Relaxed structures from a DFT study of Na on Zn's site at the Se core of the 30° Shockley partial in ZnSe (F-43m)

They can include metastable forms and reference structures, such as a clean host or a free molecule. Learned potentials proposed many of the starting structures, and made any amorphous part.

The defect in the dipole's cell (NaSe288Zn287, charge +2, net moment 1 μB), relaxed in r2SCAN:
576
Lattice="21.4935 -19.6491 0.9503 20.2659 19.6491 -1.1305 0 0 16.0278" pbc="T T T"
Se 11.008 9.385 -0.539
Zn 27.239 10.239 -0.524
Se 27.232 12.676 -0.483
Se 15.685 6.104 -0.379
Zn 24.958 6.966 -0.412
Se 17.983 9.381 -0.377
Se 24.937 9.407 -0.43
Zn 13.331 10.189 -0.439
Zn 20.295 10.203 -0.376
Se 13.353 12.662 -0.435
Se 20.305 12.659 -0.352
Zn 15.681 13.464 -0.364
Zn 22.615 13.488 -0.385
Zn 22.728 3.683 -0.268
Se 22.665 6.129 -0.349
Zn 17.999 6.922 -0.346
Se 22.655 15.943 -0.307
Zn 18.061 16.76 -0.272
Se 25.243 -0.427 -0.074
Zn 13.682 0.368 -0.079
Zn 20.615 0.407 -0.093
Zn 27.487 0.461 -0.095
Zn 25.427 -2.884 0.119
Se 30.204 -3.623 0.231
Se 13.924 -6.974 0.309
Se 27.865 -6.942 0.251
Zn 30.186 -6.125 0.326
Zn 11.58 -2.943 0.328
Zn 9.274 -6.149 0.556
Zn 32.555 -2.911 0.574
Se 9.249 -3.706 0.658
Se 37.224 -3.719 0.66
Zn 4.704 -2.877 0.757
Se 39.681 -0.427 0.797
Se 4.853 -0.42 0.921
Se 32.772 -0.415 0.854
Zn 37.404 0.42 0.852
Zn 2.555 0.428 0.973
Se 37.584 2.866 1.059
Zn 5.118 3.676 1.204
Zn 33.084 3.793 1.202
Se 33.067 6.209 1.269
Zn 30.741 0.667 1.401
Se 9.869 2.827 1.394
Zn 7.525 6.904 1.401
Se 30.755 3.033 1.451
Se 12.189 6.1 1.536
Zn 28.41 7.009 1.457
Se 28.406 9.434 1.466
Zn 26.047 13.425 1.534
Na 9.917 0.056 1.563
Zn 12.167 3.622 1.595
Se 26.13 6.149 1.587
Zn 14.505 6.913 1.614
Se 14.499 9.38 1.573
Se 21.452 9.38 1.626
Zn 16.817 10.19 1.624
Zn 23.757 10.194 1.58
Se 23.74 12.637 1.611
Se 16.832 12.652 1.641
Se 16.949 2.849 1.719
Se 23.898 2.852 1.744
Zn 19.251 3.666 1.743
Zn 26.16 3.714 1.662
Se 19.18 6.116 1.664
Zn 21.484 6.932 1.652
Zn 19.149 13.473 1.655
Se 19.189 15.931 1.727
Zn 21.501 16.774 1.701
Se 14.876 -0.433 1.922
Se 21.781 -0.423 1.927
Se 28.706 -0.409 1.933
Zn 17.152 0.407 1.897
Zn 24.062 0.409 1.913
Se 24.26 -16.774 2.118
Zn 19.641 -15.941 2.133
Se 19.627 -3.683 2.081
Se 26.638 -3.676 2.144
Zn 15.009 -2.873 2.113
Zn 21.931 -2.874 2.075
Se 19.704 -13.492 2.207
Se 26.67 -13.513 2.235
Zn 22.027 -12.669 2.19
Se 22.044 -10.215 2.208
Zn 17.418 -9.392 2.242
Zn 24.367 -9.411 2.231
Se 17.383 -6.947 2.215
Se 24.356 -6.948 2.189
Zn 26.675 -6.151 2.239
Zn 19.693 -6.134 2.17
Zn 28.96 -2.895 2.191
Zn 15.124 -12.646 2.289
Se 29.021 -10.262 2.32
Se 15.104 -10.211 2.323
Se 31.352 -6.951 2.348
Zn 12.77 -6.198 2.332
Se 12.747 -3.769 2.282
Zn 31.339 -9.438 2.401
Zn 10.466 -9.448 2.462
Se 10.465 -7.023 2.492
Zn 33.687 -6.178 2.514
Se 33.732 -3.697 2.58
Zn 8.064 -3.081 2.748
Zn 36.083 -2.901 2.668
Se 5.751 -3.787 2.756
Se 36.236 -0.433 2.846
Zn 40.822 0.425 2.811
Se 1.343 -0.415 2.94
Zn 33.99 0.463 2.882
Zn 5.755 0.432 3.03
Zn 36.476 3.717 3.075
Se 6.278 2.831 3.214
Se 34.152 2.89 3.185
Zn 31.912 7.014 3.294
Zn 8.707 3.561 3.363
Se 8.673 6.056 3.427
Se 29.591 6.228 3.45
Se 7.897 -0.667 3.455
Zn 29.556 3.819 3.472
Zn 10.996 6.897 3.517
Se 11.004 9.38 3.471
Zn 27.229 10.21 3.485
Se 27.225 12.642 3.52
Se 13.439 2.819 3.626
Se 15.692 6.11 3.628
Zn 24.952 6.953 3.596
Se 17.981 9.379 3.631
Se 24.927 9.392 3.577
Zn 13.329 10.186 3.568
Zn 20.293 10.195 3.633
Se 13.351 12.66 3.573
Zn 15.68 13.464 3.645
Zn 22.598 13.466 3.623
Se 27.335 2.886 3.671
Zn 15.743 3.65 3.702
Zn 22.723 3.677 3.739
Se 22.66 6.122 3.658
Zn 18.004 6.922 3.662
Se 20.29 12.648 3.655
Se 22.603 15.917 3.698
Zn 18.06 16.763 3.743
Se 20.435 2.849 3.76
Se 11.477 -0.555 3.881
Se 18.314 -0.418 3.922
Se 25.245 -0.426 3.935
Zn 13.688 0.366 3.909
Zn 20.603 0.404 3.915
Zn 27.49 0.461 3.912
Se 20.768 -16.775 4.132
Zn 23.098 -15.939 4.116
Se 16.161 -3.689 4.133
Se 23.118 -3.684 4.093
Zn 18.457 -2.865 4.078
Zn 25.427 -2.883 4.125
Se 23.175 -13.487 4.191
Zn 18.565 -12.664 4.218
Zn 25.511 -12.692 4.231
Se 18.568 -10.216 4.241
Se 25.533 -10.227 4.24
Zn 20.884 -9.401 4.211
Se 20.862 -6.947 4.177
Zn 16.223 -6.133 4.223
Zn 23.176 -6.142 4.182
Se 30.203 -3.626 4.238
Se 16.247 -13.49 4.283
Zn 13.946 -9.411 4.341
Zn 27.862 -9.429 4.309
Se 13.923 -6.976 4.338
Se 27.865 -6.949 4.256
Zn 30.185 -6.128 4.331
Zn 11.62 -2.909 4.3
Se 11.626 -10.208 4.47
Zn 9.303 -6.319 4.526
Se 9.368 -3.905 4.581
Zn 32.553 -2.913 4.582
Se 37.223 -3.719 4.67
Zn 4.634 -2.909 4.765
Se 39.688 -0.424 4.822
Se 32.771 -0.417 4.865
Zn 37.407 0.416 4.867
Se 4.583 -0.448 4.953
Zn 2.358 0.471 4.998
Se 37.582 2.865 5.067
Zn 5.122 3.674 5.205
Zn 33.084 3.792 5.212
Se 33.068 6.209 5.281
Zn 30.742 0.668 5.412
Zn 7.516 6.906 5.406
Se 9.938 2.787 5.459
Se 30.755 3.033 5.461
Se 12.193 6.106 5.544
Zn 28.412 7.015 5.468
Se 28.408 9.442 5.48
Zn 26.064 13.461 5.533
Zn 12.259 3.644 5.598
Se 26.131 6.153 5.597
Zn 14.514 6.919 5.618
Se 14.5 9.383 5.581
Se 21.462 9.389 5.634
Zn 16.82 10.192 5.632
Zn 23.767 10.209 5.588
Se 16.833 12.654 5.65
Se 23.759 12.656 5.613
Se 16.954 2.854 5.727
Zn 26.161 3.718 5.67
Se 19.187 6.121 5.672
Zn 21.491 6.94 5.661
Zn 19.151 13.473 5.667
Se 19.191 15.931 5.74
Zn 21.504 16.77 5.723
Se 8.1 -0.623 5.844
Zn 10.406 0.39 5.791
Se 23.898 2.854 5.751
Zn 19.257 3.67 5.751
Se 14.863 -0.424 5.943
Se 21.78 -0.421 5.933
Se 28.707 -0.409 5.941
Zn 17.146 0.41 5.913
Zn 24.062 0.411 5.92
Se 24.24 -16.756 6.124
Zn 19.636 -15.94 6.143
Se 19.63 -3.683 6.09
Zn 15.009 -2.863 6.136
Zn 21.933 -2.871 6.083
Se 19.702 -13.491 6.215
Se 26.663 -13.519 6.242
Zn 22.024 -12.671 6.198
Se 22.043 -10.216 6.215
Zn 24.365 -9.409 6.233
Se 17.387 -6.948 6.225
Se 24.356 -6.947 6.194
Zn 19.696 -6.133 6.178
Zn 26.675 -6.149 6.242
Se 26.639 -3.676 6.15
Zn 28.96 -2.895 6.198
Zn 15.125 -12.647 6.3
Se 29.02 -10.263 6.326
Se 15.107 -10.212 6.335
Zn 17.419 -9.393 6.251
Zn 12.756 -6.174 6.347
Se 12.733 -3.738 6.299
Zn 31.338 -9.438 6.408
Se 31.352 -6.952 6.355
Zn 10.463 -9.422 6.5
Zn 33.687 -6.178 6.522
Zn 8.125 -3.062 6.487
Se 10.451 -6.991 6.555
Se 33.732 -3.697 6.588
Se 5.8 -3.741 6.726
Zn 36.084 -2.9 6.679
Zn 5.91 0.438 6.798
Se 36.237 -0.433 6.861
Zn 40.813 0.428 6.857
Zn 33.992 0.463 6.891
Se 1.328 -0.421 7.011
Zn 36.478 3.717 7.085
Se 6.333 2.821 7.199
Se 34.153 2.89 7.194
Zn 31.914 7.017 7.304
Zn 8.73 3.581 7.418
Se 8.683 6.065 7.424
Zn 29.556 3.824 7.481
Se 29.593 6.233 7.459
Zn 11.007 6.907 7.531
Se 11.007 9.386 7.478
Zn 27.242 10.256 7.492
Se 27.233 12.697 7.528
Se 15.7 6.121 7.636
Zn 24.96 6.973 7.603
Se 17.993 9.39 7.637
Se 24.942 9.416 7.585
Zn 13.333 10.191 7.577
Zn 20.305 10.21 7.64
Se 13.354 12.664 7.581
Zn 22.627 13.494 7.631
Se 13.455 2.849 7.651
Se 27.336 2.889 7.679
Zn 15.772 3.664 7.715
Zn 22.729 3.687 7.747
Se 22.668 6.133 7.666
Zn 18.014 6.933 7.669
Se 20.315 12.666 7.662
Zn 15.683 13.466 7.655
Se 22.673 15.95 7.699
Se 20.441 2.856 7.768
Zn 18.065 16.76 7.756
Se 11.362 -0.446 7.902
Se 18.321 -0.416 7.926
Se 25.245 -0.424 7.941
Zn 13.666 0.408 7.908
Zn 20.609 0.41 7.921
Zn 27.49 0.464 7.919
Se 20.766 -16.772 8.14
Zn 23.095 -15.936 8.132
Se 16.166 -3.688 8.142
Se 23.12 -3.684 8.1
Zn 18.462 -2.863 8.085
Zn 25.429 -2.882 8.132
Se 23.172 -13.485 8.202
Zn 18.568 -12.665 8.228
Zn 25.502 -12.68 8.233
Se 18.571 -10.217 8.25
Se 25.531 -10.218 8.242
Zn 20.887 -9.401 8.219
Se 20.865 -6.948 8.185
Zn 16.226 -6.133 8.229
Zn 23.178 -6.142 8.189
Se 30.204 -3.624 8.245
Se 16.25 -13.491 8.292
Zn 13.949 -9.401 8.348
Zn 27.859 -9.418 8.309
Se 13.924 -6.965 8.342
Se 27.864 -6.941 8.26
Zn 30.186 -6.126 8.339
Zn 11.528 -2.884 8.252
Se 11.633 -10.205 8.485
Zn 9.263 -6.101 8.537
Se 9.216 -3.637 8.573
Zn 32.554 -2.912 8.59
Se 37.227 -3.718 8.68
Zn 4.722 -2.869 8.772
Se 4.904 -0.411 8.869
Se 32.771 -0.416 8.873
Se 39.682 -0.429 8.851
Zn 37.404 0.418 8.884
Zn 2.591 0.424 8.961
Se 37.586 2.865 9.076
Zn 5.125 3.681 9.189
Zn 33.085 3.796 9.22
Se 33.07 6.213 9.29
Zn 30.743 0.671 9.419
Zn 7.511 6.935 9.394
Se 9.922 2.835 9.487
Se 30.757 3.036 9.468
Zn 28.415 7.034 9.472
Se 28.41 9.463 9.483
Zn 12.25 3.659 9.622
Se 12.198 6.12 9.556
Se 26.136 6.163 9.603
Zn 14.521 6.928 9.628
Se 14.507 9.392 9.588
Se 21.471 9.4 9.641
Zn 16.828 10.201 9.638
Zn 23.776 10.23 9.595
Se 23.778 12.678 9.624
Zn 26.083 13.508 9.551
Se 16.96 2.858 9.741
Zn 26.163 3.727 9.676
Se 19.192 6.127 9.681
Zn 21.495 6.95 9.668
Se 16.847 12.663 9.656
Zn 19.167 13.484 9.672
Se 19.224 15.942 9.743
Zn 21.546 16.784 9.722
Se 23.901 2.859 9.759
Zn 19.264 3.675 9.76
Se 14.844 -0.415 9.924
Se 21.784 -0.419 9.938
Se 28.708 -0.406 9.948
Zn 10.251 0.414 9.866
Zn 17.136 0.411 9.902
Zn 24.066 0.415 9.926
Se 24.273 -16.774 10.113
Se 19.633 -3.683 10.096
Zn 14.98 -2.86 10.123
Zn 21.936 -2.87 10.09
Zn 19.642 -15.942 10.155
Se 19.706 -13.493 10.225
Se 26.668 -13.507 10.228
Zn 22.027 -12.668 10.21
Se 22.046 -10.214 10.224
Zn 24.368 -9.408 10.241
Se 17.39 -6.948 10.23
Se 24.358 -6.946 10.202
Zn 19.699 -6.133 10.186
Zn 26.676 -6.147 10.249
Se 26.639 -3.673 10.157
Zn 28.961 -2.893 10.204
Zn 15.127 -12.644 10.307
Se 15.11 -10.209 10.34
Se 29.019 -10.241 10.324
Zn 17.423 -9.393 10.259
Zn 12.745 -6.135 10.333
Se 12.689 -3.697 10.254
Zn 31.342 -9.432 10.418
Se 31.354 -6.947 10.363
Zn 10.454 -9.37 10.484
Se 10.431 -6.929 10.517
Zn 33.689 -6.175 10.53
Se 33.734 -3.695 10.596
Zn 36.086 -2.901 10.687
Zn 8.127 -2.831 10.682
Se 5.837 -3.695 10.762
Zn 40.893 0.419 10.839
Se 8.205 -0.412 10.929
Se 36.235 -0.434 10.872
Zn 5.977 0.486 10.928
Zn 33.991 0.463 10.899
Se 1.435 -0.407 10.969
Zn 36.482 3.716 11.092
Se 6.282 2.909 11.212
Se 34.157 2.889 11.199
Zn 31.909 7.038 11.303
Zn 8.665 3.675 11.416
Se 8.67 6.135 11.418
Zn 29.557 3.83 11.485
Se 29.593 6.241 11.461
Zn 11.009 6.913 11.548
Se 11.012 9.393 11.487
Zn 27.238 10.259 11.499
Se 27.238 12.696 11.539
Se 15.7 6.127 11.646
Zn 24.959 6.976 11.61
Se 17.994 9.394 11.645
Se 24.94 9.418 11.592
Zn 13.337 10.194 11.586
Zn 20.307 10.214 11.647
Se 13.359 12.667 11.587
Zn 22.631 13.5 11.639
Se 13.462 2.853 11.657
Se 27.337 2.892 11.684
Zn 15.773 3.674 11.728
Se 22.668 6.135 11.673
Zn 18.015 6.938 11.677
Se 20.319 12.669 11.67
Zn 15.689 13.469 11.659
Se 22.677 15.954 11.714
Se 20.441 2.856 11.777
Zn 22.729 3.688 11.754
Zn 18.079 16.765 11.753
Se 11.47 -0.438 11.883
Se 18.316 -0.415 11.92
Se 25.246 -0.423 11.947
Zn 13.724 0.422 11.94
Zn 20.607 0.409 11.923
Zn 27.49 0.467 11.925
Se 20.79 -16.777 12.142
Zn 23.121 -15.949 12.128
Se 16.154 -3.686 12.127
Se 23.122 -3.684 12.108
Zn 18.454 -2.862 12.084
Zn 25.43 -2.882 12.14
Se 23.183 -13.494 12.203
Zn 18.571 -12.665 12.236
Zn 25.514 -12.687 12.236
Se 25.534 -10.222 12.248
Zn 20.89 -9.401 12.228
Se 20.867 -6.948 12.193
Zn 16.22 -6.131 12.229
Zn 23.181 -6.143 12.198
Se 16.253 -13.491 12.297
Se 18.574 -10.217 12.257
Zn 13.943 -9.394 12.345
Zn 27.859 -9.415 12.317
Se 13.913 -6.954 12.326
Se 27.864 -6.938 12.267
Zn 30.186 -6.123 12.345
Se 30.203 -3.622 12.252
Zn 11.544 -2.857 12.269
Se 11.62 -10.179 12.474
Zn 9.284 -6.144 12.556
Se 9.276 -3.713 12.633
Zn 32.553 -2.911 12.596
Se 37.238 -3.715 12.683
Zn 4.722 -2.843 12.789
Se 39.715 -0.423 12.829
Se 4.867 -0.391 12.941
Se 32.766 -0.415 12.878
Zn 37.429 0.417 12.878
Zn 2.576 0.434 13.001
Zn 9.45 0.344 13.073
Se 37.595 2.865 13.08
Zn 5.116 3.7 13.227
Zn 33.084 3.795 13.22
Se 33.069 6.212 13.282
Zn 30.738 0.671 13.423
Se 9.816 2.796 13.41
Zn 7.509 6.946 13.418
Se 30.756 3.036 13.471
Zn 28.414 7.026 13.478
Se 28.409 9.454 13.487
Zn 12.182 3.564 13.616
Se 12.171 6.058 13.563
Se 26.134 6.159 13.608
Zn 14.489 6.897 13.637
Se 14.496 9.369 13.595
Se 21.469 9.398 13.648
Zn 16.816 10.188 13.645
Zn 23.773 10.227 13.604
Se 23.776 12.675 13.634
Zn 26.082 13.504 13.557
Se 16.959 2.858 13.75
Zn 26.162 3.723 13.682
Se 19.19 6.126 13.687
Zn 21.494 6.948 13.675
Se 16.838 12.652 13.662
Zn 19.157 13.477 13.676
Se 19.211 15.936 13.749
Zn 21.53 16.776 13.726
Se 23.9 2.856 13.765
Zn 19.262 3.676 13.77
Se 14.896 -0.427 13.937
Se 21.781 -0.421 13.942
Zn 17.175 0.416 13.919
Zn 24.063 0.412 13.932
Se 28.706 -0.407 13.954
Se 24.265 -16.764 14.134
Se 19.627 -3.682 14.096
Zn 15 -2.874 14.129
Zn 21.932 -2.871 14.095
Zn 19.654 -15.946 14.155
Se 19.711 -13.496 14.23
Zn 22.035 -12.676 14.213
Se 22.049 -10.22 14.231
Zn 24.371 -9.413 14.25
Se 17.386 -6.947 14.23
Se 24.358 -6.95 14.21
Zn 19.695 -6.132 14.189
Se 26.639 -3.676 14.166
Zn 28.96 -2.894 14.212
Se 26.665 -13.491 14.25
Zn 15.126 -12.643 14.309
Se 15.107 -10.208 14.336
Se 29.018 -10.231 14.336
Zn 17.421 -9.392 14.261
Zn 12.752 -6.176 14.344
Zn 26.677 -6.15 14.26
Se 12.72 -3.735 14.256
Zn 31.342 -9.427 14.425
Se 31.355 -6.942 14.369
Zn 10.455 -9.386 14.499
Se 10.435 -6.95 14.549
Zn 33.69 -6.173 14.535
Se 33.735 -3.693 14.6
Zn 36.087 -2.898 14.687
Zn 8.146 -2.845 14.665
Se 5.845 -3.702 14.77
Zn 40.871 0.422 14.847
Se 36.237 -0.431 14.862
Zn 33.992 0.466 14.898
Se 8.311 -0.467 15.032
Se 1.404 -0.414 14.984
Zn 6.065 0.432 14.963
Zn 36.481 3.718 15.093
Se 6.285 2.874 15.227
Se 34.155 2.892 15.203
Zn 31.914 7.008 15.304
Zn 8.676 3.616 15.434
Se 8.67 6.102 15.419
Se 11.607 -0.722 15.468
Zn 29.555 3.82 15.491
Se 29.592 6.229 15.466
Zn 10.999 6.903 15.544
Se 13.421 2.806 15.666
Se 27.334 2.886 15.69
Zn 15.731 3.644 15.728
Se 20.441 2.852 15.783
Se 18.327 -0.418 15.939
Zn 23.113 -15.947 16.142
Se 16.164 -3.691 16.14
Se 23.117 -3.686 16.113
Zn 18.459 -2.865 16.093
Se 20.782 -16.776 16.155
Se 23.182 -13.492 16.216
Zn 18.569 -12.665 16.237
Zn 20.886 -9.401 16.231
Se 20.861 -6.948 16.197
Zn 16.226 -6.135 16.237
Zn 23.177 -6.145 16.203
Se 16.249 -13.489 16.301
Zn 25.513 -12.684 16.257
Se 18.569 -10.216 16.261
Se 25.534 -10.22 16.263
Zn 27.862 -9.421 16.336
Zn 13.95 -9.41 16.352
Se 11.634 -10.216 16.469
